ScNbS4 [I-4] / DFT-PBEsol / ΔE_f: -1.04 eV per atom
ZnSn2O3 [P4/nmm] / vdW-DF2 (remark: doubtful: it includes the strain energy of another functional's geometry) / ΔE_f: -1.38 eV per atom
Sn7Si5 [Cm, no. 8] / DFT-r2SCAN / ΔE_f: 0.14 eV per atom
Rb2PbCl6 (rubidium hexachloroplumbate(IV)) [Fm-3m, no. 225] / SCAN / ΔE_f: -1.54 eV per atom [measured: formation enthalpy = -1293 kJ/mol (single crystal, 298 K)]
InGaAlP3 [P3m1] / PET-OMat-S (machine-learned potential) / ΔE_f: -0.40 eV per atom
SnGeBi2Te5 [R3m, no. 160] / DFT-r2SCAN (remark: doubtful: it includes the strain energy of another functional's geometry) / ΔE_f: -0.19 eV per atom
SrZrO3 [P4mm] / DFT-PBE / ΔE_f: -3.28 eV per atom [measured: SrZrO3 (Pnma): formation enthalpy = -1778.2 kJ/mol (298 K)]
ZrCrNbN3 [Imm2, no. 44] / MACE-MPA-0 (machine-learned potential) / ΔE_f: -1.01 eV per atom
LiAuB2C2 [P-3m1, no. 164] / DFT-PBE (remark: doubtful: it includes the strain energy of another functional's geometry) / ΔE_f: 0.01 eV per atom
WMo3Te8 [Imm2, no. 44] / rev-vdW-DF2 / ΔE_f: -0.21 eV per atom
CdB2ZrO6 [R-3, no. 148] / DFT-PBEsol / ΔE_f: -2.67 eV per atom
CdHg4Te5 [R3m, no. 160] / PET-MAD-S 1.6+D3(BJ) (machine-learned potential) / ΔE_f: -0.26 eV per atom
SnSiGe2 [Cm] / r2SCAN+D3(BJ) (remark: doubtful: it includes the strain energy of another functional's geometry) / ΔE_f: 0.09 eV per atom
InGa4P2Sb3 [R3m] / PET-MAD-S 1.6 (machine-learned potential) / ΔE_f: -0.28 eV per atom
GaAl2P3 [P-3m1, no. 164] / PET-OMat-S (machine-learned potential) / ΔE_f: -0.23 eV per atom
MnCoGe [Pnma, no. 62] / DFT-PBE / ΔE_f: -0.18 eV per atom
ZrHf7Si8 [Pmmm] / DFT (LDA) (remark: doubtful: it includes the strain energy of another functional's geometry) / ΔE_f: -0.55 eV per atom
Pt8In2Se [P4/mmm, no. 123] / DFT (LDA) / ΔE_f: -0.26 eV per atom
TaMoCN [P3m1, no. 156] / TPSS (remark: doubtful: it includes the strain energy of another functional's geometry) / ΔE_f: -0.49 eV per atom
NbMoV2O8 [Pmmm] / DFT-r2SCAN (remark: doubtful: it includes the strain energy of another functional's geometry) / ΔE_f: -2.56 eV per atom
Sb2Te2S [R3m, no. 160] / PET-OMat-S (machine-learned potential) (remark: doubtful: it includes the strain energy of another functional's geometry) / ΔE_f: -0.10 eV per atom
NaAg4Bi2 [R-3m, no. 166] / MACE-MPA-0 (machine-learned potential) / ΔE_f: -0.05 eV per atom
Sr2ZrTiO6 [P4/mmm] / DFT-PBEsol / ΔE_f: -3.27 eV per atom
MnNiSe2 [P-3m1, no. 164] / DFT-PBEsol / ΔE_f: -0.33 eV per atom
NaRb3H4 [Pmmm, no. 47] / DFT-PBE / ΔE_f: -0.12 eV per atom
Sr3HfTiO7 [I4mm, no. 107] / DFT-PBE (remark: doubtful: it includes the strain energy of another functional's geometry) / ΔE_f: -3.18 eV per atom
Mn2OTe [P3m1, no. 156] / DFT-r2SCAN (remark: doubtful: it includes the strain energy of another functional's geometry) / ΔE_f: -0.84 eV per atom
ZrGeO4 (zirconium orthogermanate) [Cmmm, no. 65] / MS2 (remark: doubtful: it includes the strain energy of another functional's geometry) / ΔE_f: -2.63 eV per atom
TaSbO5 [Pm, no. 6] / DFT-PBE / ΔE_f: -2.03 eV per atom
CsRbSnI6 [P4/nmm, no. 129] / MACE-MPA-0 (machine-learned potential) / ΔE_f: -1.07 eV per atom
Ce2RuBiO6 [P4/mmm, no. 123] / SevenNet-0 (machine-learned potential) / ΔE_f: -1.61 eV per atom
Li6MgCl8 [Fm-3m, no. 225] / DFT-PBE (remark: doubtful: it includes the strain energy of another functional's geometry) / ΔE_f: -1.84 eV per atom